Calculated properties

HfO2 [Pca21], Al on Hf's site next to interstitial H, charge +1, spin 1/2, about C1 symmetry, nucleus: H with 1 O at 0.98 Å and 1 Hf at 2.45 Å, part of the defect, 3.33 Å from the atom with the most spin by DFT-HSE06 (remark: a lower, rearranged state exists; the electron may be partly the host's own) -> isotropic ¹H hyperfine coupling a 0.29 MHz, axial ¹H hyperfine coupling b (A∥ = a + 2b) 1.94 MHz, net spin on the atom (in its Voronoi cell) 0.002 electrons
zircon (ZrSiO₄), complex of phosphorus substituting for silicon and an interstitial hydrogen atom, charge -1, spin 1/2, about C1 symmetry, nucleus: H with 1 P at 1.38 Å, part of the defect, 5.06 Å from the atom with the most spin by r2SCAN on HSE06 geometries (remark: this charge is never the stable one) -> isotropic ¹H hyperfine coupling a 0.40 MHz, axial ¹H hyperfine coupling b (A∥ = a + 2b) 0.72 MHz, net spin on the atom (in its Voronoi cell) 0.003 electrons